| Compound | Space group | Case | Functional | Remark | Result |
|---|---|---|---|---|---|
| bare Ni(111) | - | ordered monolayer of the thiol C10H5F17S (R-SH → RS* + ½ H2, R = 1H,1H,2H,2H-perfluorodecyl) | BEEF-vdW on rev-vdW-DF2 geometries | not checked against measurements; a small difference, which magnifies errors | reaction energy per additional molecule as coverage goes from 2.40 to 2.75 nm⁻² (negative if favourable) -2.3 eV; reaction energy per additional molecule as coverage goes from 2.75 to 3.21 nm⁻² (negative if favourable) -2.1 eV |
| amorphous ZrO2 on amorphous SiO2 | - | Si atom (bonded to 4 O at 1.61 to 1.64 Å; 3.5 Å from the defect's centre; 2.4 Å into the amorphous SiO2 from the interface) at interstitial H (charge +1; 2.0 Å into the amorphous SiO2 from the interface) in a stack | r2SCAN ΔSCF on HSE06 geometries | atoms' shifts narrowly missed their lab check; one small model of the interface; the frozen core made Si's shifts 12% too large in test molecules | Si 2p core-level shift (CLS) referenced to the same atom in the defect-free cell 0.16 eV |
| monoclinic hafnia | P21/c, monoclinic | Ti dopant on a Hf site next to a Sr dopant on a Hf site (Ti_Hf–Sr_Hf), ground-state structure at each charge state q | DD-r2SCAN | not checked against measurements | defect relaxation volume in charge state -2 at E_F = E_VBM 13.1 Å^3; ΔV_rel (q = -2, E_F = E_C) 10.6 Å^3; dΔE_f/dε for (001) in-plane biaxial strain (positive in tension), q = -2, ε_F = 0 at the VBM -178 meV/%; strain coefficient of the formation energy for uniaxial stress along [100], tension positive, charge state q = -2, E_F = VBM -153 meV/% |
| the reaction Hacac* → acac* + H* on Al-terminated Ni2Al3(10-11) | - | Hacac: acetylacetone (enol), acac: acetylacetonate | r2SCAN+rVV10//rev-vdW-DF2 | not checked against measurements | energy of reaction with all species adsorbed separately -0.85 eV |
| hexagonal boron nitride | - | Si dopant on a B site next to a Si dopant on a B site (Si_B–Si_B), at the measured lattice, charge +1, spin 1/2, about C1 symmetry, nucleus: N with 1 B at 1.43 Å and 2 Si at 1.65 to 1.71 Å, 1.71 Å from the atom with the most spin | DD-PBE0 on HSE06 geometries | - | a_iso(¹⁴N) 20.3 MHz; nitrogen-14 anisotropic hyperfine parameter (A∥ − a)/2 4.05 MHz; ¹⁴N NQCC -1.82 MHz; spin density integrated over the atom's Voronoi cell 0.077 electrons |
| cubic gallium arsenide | - | Ga-on-As antisite next to a Ga-on-As antisite (Ga_As–Ga_As), charge -1, spin 1/2, about C1 symmetry, nucleus: Ga with 4 Ga at 2.37 to 2.53 Å, part of the defect, 3.59 Å from the atom with the most spin | PBEsol on HSE06 geometries | sensitive to the k-mesh | spin density integrated over the atom's Voronoi cell 0.021 electrons |
| amorphous In-Ga-O with In:Ga = 2:1 | - | O atom (bonded to 1 In and 3 Ga at 1.95 to 2.34 Å), pristine structure from quench run 3 | LAK on r2SCAN geometries | such values missed their lab check; a learned potential made the glass; the sign means little, as η is near 1 | electric quadrupole coupling constant C_Q of the O-17 nucleus 2.13 MHz |
| Si(100)(2×1) with two Cl atoms per dimer (one on each Si) | - | etch step Cl(g) → Cl (on the site's own Si), with the surface's Ge-Si parted (the first reaction of Cl• near the Si-Si back bond of (*Ge)(*Si)SiCl2; once the site has reacted with 1 Cl2; Ge in place of one of the site's Si neighbours), A_cell = 1.18 nm² | HSE06-D3(BJ)//r2SCAN+rVV10 | not checked against measurements; includes the strain of a crowded layer; without the halogen atom's spin-orbit coupling | adsorption energy ΔE_ads of the unreacted species (more negative = more strongly bound) -0.32 eV; E(product) − E(separated reactants) -2.59 eV |